DFT results

[DFT-r2SCAN] Ca2AgGe2 (P4/mbm): first-neighbor distance r(Ge–Ge) = 2.62 Å, NN Ag–Ge separation = 2.81 Å, NN Ca–Ge separation = 3.02 Å
[DFT-r2SCAN] BaCu(PO4)Cl (P212121): NN P–O separation = 1.54 Å, NN Cu–O separation = 1.95 Å, NN Ba–O separation = 2.68 Å, NN Cu–Cl separation = 2.79 Å
[r2SCAN+U] Fe2AlO4 (P4122): NN Al–O separation = 1.91 Å, NN Fe–O separation = 2.00 Å
[DFT-r2SCAN] Mg2CuAg5 (Pbam): NN Mg–Ag separation = 2.79 Å, NN Cu–Ag separation = 2.80 Å
[DFT-r2SCAN] BaPaO3 (Pm-3m): NN Pa–O separation = 2.25 Å, NN Ba–O separation = 3.17 Å
[DFT-r2SCAN] Cd2PaNpO8 (Cmmm): NN Np–O separation = 1.92 Å, NN Pa–O separation = 2.01 Å, NN Cd–O separation = 2.27 Å
[DFT-r2SCAN] Cs2BaZn3F12 (R-3m): NN Zn–F separation = 1.88 Å, NN Ba–F separation = 2.67 Å, NN Cs–F separation = 2.89 Å
[DFT-r2SCAN] Pd7AuP2 (I4/mmm): NN Pd–P separation = 2.36 Å, NN Pd–Au separation = 2.80 Å
[DFT-r2SCAN] Zr2TaAl2 (P4/mbm): first-neighbor distance r(Al–Al) = 2.56 Å, NN Zr–Al separation = 2.75 Å, NN Ta–Al separation = 2.85 Å
[DFT-r2SCAN] Mg4Ag3In (P4/mmm): NN Mg–Ag separation = 2.86 Å, NN Mg–In separation = 2.97 Å
[r2SCAN+rVV10] Sr4AsCl5 (C2/m): NN Sr–Cl separation = 2.88 Å, NN Sr–As separation = 3.06 Å
[r2SCAN+rVV10] Sb10Se3 (R-3m): NN Sb–Se separation = 2.84 Å, first-neighbor distance r(Sb–Sb) = 2.89 Å
[DFT-r2SCAN] Y2Au3Sn (Pmm2): NN Au–Sn separation = 2.69 Å, first-neighbor distance r(Au–Au) = 2.71 Å, NN Y–Au separation = 3.12 Å
[DFT-r2SCAN] Ba6Cu2Al (Immm): first-neighbor distance r(Cu–Cu) = 2.43 Å, NN Ba–Cu separation = 3.31 Å, NN Ba–Al separation = 3.55 Å
[DFT-r2SCAN] TbVB4 (Pbam): first-neighbor distance r(B–B) = 1.76 Å, NN V–B separation = 2.29 Å, NN Tb–B separation = 2.63 Å
[DFT-r2SCAN] Fe5AlSi4 (P4/mmm): NN Fe–Si separation = 2.31 Å, NN Fe–Al separation = 2.46 Å
[DFT-r2SCAN] TaNbNi (Fmmm): first-neighbor distance r(Ni–Ni) = 2.43 Å, NN Ta–Ni separation = 2.61 Å, NN Nb–Ni separation = 2.65 Å
[r2SCAN+rVV10] RaIn2I8 (C2/m): NN In–I separation = 2.72 Å, NN Ra–I separation = 3.52 Å
[r2SCAN+rVV10] Sr3Au4Bi4 (Immm): first-neighbor distance r(Au–Au) = 2.65 Å, NN Au–Bi separation = 2.73 Å, NN Sr–Au separation = 3.54 Å
[r2SCAN+rVV10] Cs2CaThS4 (P2/m): NN Th–S separation = 2.76 Å, NN Ca–S separation = 2.88 Å, NN Cs–S separation = 3.45 Å
[DFT-r2SCAN] Ca3Pt4Ge4 (Immm): NN Pt–Ge separation = 2.50 Å, NN Ca–Ge separation = 2.93 Å
[DFT-r2SCAN] Y3IrPt2In3 (P-62m): NN Ir–In separation = 2.75 Å, NN Pt–In separation = 2.86 Å, NN Y–Pt separation = 3.03 Å
[r2SCAN+rVV10] HTeSe2 (C2/m): NN H–Se separation = 1.48 Å, NN Te–Se separation = 2.58 Å
[DFT-r2SCAN] YScP2 (R-3m): NN Sc–P separation = 2.70 Å, NN Y–P separation = 2.81 Å
[DFT-r2SCAN] La2HfSe5 (Pnma): NN Hf–Se separation = 2.68 Å, NN La–Se separation = 3.03 Å
[DFT-r2SCAN] La3Rh2Ge4 (C2/m): NN Rh–Ge separation = 2.43 Å, NN La–Ge separation = 3.15 Å, NN La–Rh separation = 3.19 Å
[r2SCAN+rVV10] BiPtTe (P21/m): NN Pt–Te separation = 2.68 Å, NN Bi–Pt separation = 2.77 Å
[DFT-r2SCAN] Ca4Ni3(CN)2C (C2/m): NN C–N separation = 1.28 Å, NN Ni–C separation = 1.75 Å, NN Ca–N separation = 2.36 Å, NN Ca–C separation = 2.57 Å
[r2SCAN+rVV10] U3TiSb5 (P63/mcm): NN Ti–Sb separation = 2.85 Å, first-neighbor distance r(Sb–Sb) = 3.07 Å, NN U–Sb separation = 3.15 Å
[DFT-r2SCAN] Sr2HfTcO6 (Fm-3m): NN Tc–O separation = 1.99 Å, NN Hf–O separation = 2.05 Å, NN Sr–O separation = 2.86 Å
[DFT-r2SCAN] Ti2Au6In (C2/m): first-neighbor distance r(Au–Au) = 2.80 Å, NN Au–In separation = 2.81 Å, NN Ti–Au separation = 2.82 Å
[DFT-r2SCAN] CuSbO3F (P-1): NN Cu–O separation = 1.84 Å, NN Sb–O separation = 1.86 Å, NN Cu–F separation = 2.00 Å